Ag<sub>2</sub>PbSnCl<sub>6</sub> (space group R3), neutral chlorine vacancy (V<sub>Cl</sub>) (site 1 of 2), 30-atom cell
functional: LDA
total spin magnetic moment of the cell: 1 Bohr magnetons
largest on-site spin moment: 0.099 Bohr magnetons

VCr<sub>2</sub>Mn (space group F-43m)
functional: r2SCAN+rVV10
remark: doubtful
atomic volume: 13 A^3/atom

HfTiNb<sub>2</sub>Ge<sub>2</sub> (space group I4mm)
functional: GGA-PBEsol
average DOS within approximately ±0.2 eV of the Fermi level: 0.501 states/eV per atom

SrZnO<sub>2</sub> (space group P3<sub>1</sub>21)
functional: GGA-PBEsol
E<sub>f</sub>: -2.1 eV atom⁻¹

Fe<sub>4</sub>TiSi<sub>3</sub> (space group P4/mmm)
functional: GGA-PBEsol
average DOS within approximately ±0.4 eV of the Fermi level: 0.396 states/eV per atom

MgTi<sub>3</sub>C (space group Pm-3m), neutral antisite magnesium on the titanium sublattice (Mg<sub>Ti</sub>), 40-atom cell
functional: HSE
average DOS within approximately ±0.4 eV of the Fermi level: 0.419 states/eV per atom

Hf<sub>3</sub>Zr<sub>5</sub>N<sub>8</sub> (space group R-3m), fluorine-on-nitrogen substitution (F<sub>N</sub>) (next to 3 Hf and 3 Zr), 1 in 16
functional: GGA-PBEsol
average DOS within approximately ±0.4 eV of the Fermi level: 0.327 states/eV per atom

Sb4SeTe5, sheet
functional: AM05
ionisation energy: 4.8 eV

BaPdS2, (110) film, about 11 Å thick
functional: WC
electron affinity: 2.7 eV

VPtGa (space group I4mm), (100) facet, 9.7 Å film
functional: LDA
average DOS within approximately ±0.2 eV of the Fermi level: 0.614 states/eV per atom

BaSiF<sub>6</sub> (space group Fm-3m), (110) facet, 12.1 Å film
functional: r2SCAN-L
remark: doubtful: it includes the strain energy of another functional's geometry
surface energy γ: 0.5 J/m²

In<sub>7</sub>GaSe<sub>8</sub> (space group P3m1), neutral indium vacancy (V<sub>In</sub>) (site 7 of 7), 48-atom cell
functional: r2SCAN+D3(BJ)
remark: doubtful
total spin magnetic moment of the cell: 0.333 Bohr magnetons
largest on-site spin moment: 0.023 Bohr magnetons